According to r2SCAN meta-GGA, a self-trapped electron in Ba2Si5N8 (Pmn21) (remark: no self-trapped carrier was found) has a polaron binding energy of 0.00 eV.
According to r2SCAN+rVV10, a configurationally random alloy of In₀.₉₃₃Ru₀.₀₆₇Sb (F4̄3m, No. 216) has an atomic volume of 33.9 Å³/atom.
At the r2SCAN meta-GGA level, a small electron polaron in MgAgAs-type ScAuSn (remark: no self-trapped carrier was found) shows a polaron binding energy of 0.00 eV.
At the HSE06 hybrid DFT level, a random alloy of CuGaTe1.792S0.208 (I-42d) shows a computed E_gap of 1.30 eV.
At the r2SCAN meta-GGA level, a (103) slab of MgAl₂ (I4₁/amd, No. 141) (MgAl₂ termination above MgAl₂, pattern: 2 of 2 that end so) shows an azimuthally averaged tensile surface stress of 0.9 N/m.
At the r2SCAN meta-GGA level, a configurationally random alloy of La₀.₆₂₅Sc₀.₃₇₅VO₄ (I4₁/amd, No. 141) shows an atomic volume of 13.9 Å³/atom.
At the r2SCAN on a learned potential's paths level, B diffusion via vacancies in Mg₂Rh₅GeB₂ (P4/mbm, No. 127) (path: the easiest that leads in all three directions) shows an energy barrier for 3D migration of 3.56 eV.
At the r2SCAN meta-GGA level, an isolated In impurity in La₄Rh₃ (I4̄3d, No. 220) (remark: it replaces Rh) shows a solution energy at the solubility limit of 0.73 eV and a ΔV on adding the solute of 15.7 Å³ per solute atom.
At the HSE06 hybrid DFT level, F at the S position (F(S)) in Ba₂BiInS₅ (Cmc2₁, No. 36) (on the 4a site, fractional coordinates 0, 0.5, 0.91) shows a charge-state transition level (+1/-1) referenced to the VBM of 1.90 eV and a charge-state transition level (+1/-1) under the CBM of 0.37 eV.
At the r2SCAN+U level, La2Ni2O5 (C2/c) shows a formation energy from the elements of -2.55 eV atom⁻¹.
According to r2SCAN meta-GGA, Ag₂CuPSe₄ (I4̄, No. 82) has an atomic volume of 23.3 Å³/atom.
According to r2SCAN with HSE06 band edges, a missing Cu atom (V(Cu)) in CaCuP (P6₃/mmc, No. 194) (growth conditions giving the lowest defect formation energy) has a ΔEf(q = 0) with the Fermi energy at the VBM of -0.06 eV and a ΔEf(q = -1) with the Fermi energy at the VBM of -0.05 eV.